{"formula": "FeZn4Zr", "sg": "F-43m, No. 216", "case": "Cr_Fe, 1 of 4 replaced", "xc": "optPBE-vdW", "total spin moment m_s of the cell [Bohr magnetons]": 2.08, "highest spin magnetic moment among all atomic sites [Bohr magnetons]": 1.529}
{"formula": "ScTaGa", "sg": "P4/nmm", "xc": "GGA-PBEsol", "ΔE_f [eV atom⁻¹]": -0.39}
{"formula": "AlGe3Ir4Sr2", "sg": "P-4m2, No. 115", "case": "v_Ir^{0} (site 1 of 3), 30-site supercell", "xc": "r²SCAN", "DOS near E_F (about ±0.4 eV) [states/eV per atom]": 0.461}
{"formula": "GaLa3Si", "sg": "P2_1/m, No. 11", "case": "(010) surface plane, 9.7 Å slab", "xc": "HSEsol+SOC", "WF [eV]": 3.20}
{"formula": "Pt2Si (diplatinum silicide)", "sg": "P31m, No. 157", "case": "Zn_Pt (11-fold site), 1 of 18 replaced", "xc": "r²SCAN", "substitutional energy [eV]": 0.33}
{"formula": "Cd2SeTe2Zn", "sg": "P3m1, No. 156", "case": "S_Te (site 3 of 4), 1 of 16 replaced", "xc": "HISS", "computed largest spacing between adjacent energy levels near the Fermi level [eV]": 1.341, "computed energy gap between occupied and unoccupied states [eV]": 1.341}
{"formula": "Cu2GeO3", "sg": "Cc", "case": "(010) surface, 10.6 Å film", "xc": "HSE", "computed E_g^dir [eV]": 1.769}
{"formula": "Al4W", "sg": "P1, No. 1", "case": "Co_Al (site 5 of 7), 1 of 24 replaced", "xc": "HISS", "DOS near E_F (about ±0.4 eV) [states/eV per atom]": 0.186}
{"formula": "AlAs3B3N", "sg": "Amm2, No. 38", "xc": "GFN1-xTB (tight binding)", "m_e* [m_e]": 0.30}
{"formula": "AsIn6N4P", "sg": "P3m1, No. 156", "case": "C_N (site 3 of 4), 1 of 12 replaced", "xc": "r²SCAN", "lattice parameter along the a axis [Å]": 3.733, "c [Å]": 18.94, "mean distance between the dopant and its 4 nearest neighbours [Å]": 2.205, "ΔV_atom/V_atom [%]": 0.305}
{"formula": "Ca2Cr2O5", "sg": "Cm", "case": "Co substituting for Cr (4-fold site), 1 in 8", "xc": "r²SCAN+rVV10", "remark": "not the ground state", "total spin moment m_s of the cell [Bohr magnetons]": 23, "highest spin magnetic moment among all atomic sites [Bohr magnetons]": 2.502}
{"formula": "3R-Ni7Y2", "xc": "r²SCAN+rVV10", "remark": "doubtful: it includes the strain energy of another functional's geometry", "ΔE_f [eV atom⁻¹]": -0.34}
{"formula": "AuS2Sb", "sg": "P-1, No. 2", "xc": "r²SCAN+SOC", "remark": "doubtful: it includes the strain energy of another functional's geometry", "ΔE_f [eV atom⁻¹]": -0.17}
{"formula": "W3Mo5", "sg": "Im-3m", "case": "Pb substituting for Mo (next to 8 Mo), 1 in 20", "xc": "r²SCAN", "lattice parameter along the a axis [Å]": 6.340, "mean distance between the dopant and its 8 nearest neighbours [Å]": 2.828, "ΔV_atom/V_atom [%]": 1.172}
{"formula": "NbPd6Sb", "sg": "P4/mmm, No. 123", "xc": "GGA-PBEsol", "DOS near E_F (about ±0.4 eV) [states/eV per atom]": 0.616}
{"formula": "Mg3Ru2Ga3", "sg": "P-62m", "case": "neutral Ru vacancy, 24-atom cell, from the pure elements", "xc": "WC", "remark": "doubtful: it includes the strain energy of another functional's geometry", "defect formation energy [eV]": 0.84}
{"formula": "BiMgPd5", "sg": "P4/mmm, No. 123", "case": "Mg_i^{0}, 28-site supercell", "xc": "r²SCAN", "DOS near E_F (about ±0.4 eV) [states/eV per atom]": 0.333}
{"formula": "Cs2PdTeO6", "sg": "P-3m1", "case": "(11-20) surface, 6.4 Å film", "xc": "HSE12s", "computed electronic band gap [eV]": 4.18}
{"formula": "AlGa2Ni4Pd", "sg": "P4/mmm, No. 123", "xc": "HSE", "DOS near E_F (about ±0.4 eV) [states/eV per atom]": 0.276}
{"formula": "1T-vanadium disulfide", "xc": "r²SCAN+D3(BJ)", "DOS near E_F (about ±0.4 eV) [states/eV per atom]": 0.574, "spin polarization around the Fermi energy [%]": 66.24, "highest spin magnetic moment among all atomic sites [Bohr magnetons]": 1.156}
{"formula": "Hf3Zr3TiN8", "sg": "R-3m", "case": "neutral Zr-on-Hf antisite, 30-atom cell, from the pure elements", "xc": "GGA-PBEsol", "defect formation energy [eV]": 0.04}
{"formula": "Ba6Mg2In", "sg": "Fmmm", "xc": "GGA-PBEsol", "DOS near E_F (about ±0.2 eV) [states/eV per atom]": 1.034}
{"formula": "BaSrGa2Al2", "sg": "P4mm", "case": "Ge substituting for Ga (site 1 of 2), 1 in 8", "xc": "r²SCAN+D3(BJ)", "DOS near E_F (about ±0.4 eV) [states/eV per atom]": 0.318}
{"formula": "alpha-bismuth ferrite", "case": "As_Fe, 1 of 8 replaced", "xc": "HSEsol", "computed largest spacing between adjacent energy levels near the Fermi level [eV]": 1.908, "computed energy gap between occupied and unoccupied states [eV]": 1.908, "total spin moment m_s of the cell [Bohr magnetons]": 5, "highest spin magnetic moment among all atomic sites [Bohr magnetons]": 4.060}
{"formula": "Bi2LaSb2", "sg": "Cmcm, No. 63", "case": "(100) surface plane, 9.0 Å slab", "xc": "HISS", "remark": "doubtful: it includes the strain energy of another functional's geometry", "γ_surf [J m⁻²]": 0.50}
{"formula": "monoclinic aluminum niobate", "xc": "HSE", "closest atom–atom distance [Å]": 1.780}
{"formula": "rock-salt scandium monosulfide", "case": "Ba_Sc, 1 of 16 replaced", "xc": "MACE-MPA-0 (machine-learned potential)", "substitutional energy [eV]": 2.05}
{"formula": "SrAg3Ga2", "sg": "C2/m", "xc": "PET-OMat-S (machine-learned potential)", "remark": "without LO-TO splitting", "maximum zone-center phonon frequency (no LO-TO splitting) [cm^-1]": 207}
{"formula": "Al5AsPSb3", "sg": "Imm2, No. 44", "xc": "vdW-DF2", "hole effective mass m_h* harmonically averaged over directions [m_e]": 0.237}
{"formula": "AuNbZr2", "sg": "P4/mmm, No. 123", "case": "(110) surface plane, 4.8 Å slab", "xc": "HSE03", "computed electronic band gap [eV]": 0.00}
{"formula": "Mg2Pd3Sn2", "sg": "R3m, No. 160", "xc": "r²SCAN", "volume per atom [Å^3/atom]": 18.4}
{"formula": "MgO4Y2", "sg": "Imma, No. 74", "case": "v_Mg^{0}, 28-site supercell", "xc": "PBEsol+SOC", "total spin moment m_s of the cell [Bohr magnetons]": 2, "highest spin magnetic moment among all atomic sites [Bohr magnetons]": 0.379, "maximum absolute site-resolved orbital moment m_orb [Bohr magnetons]": 0.001}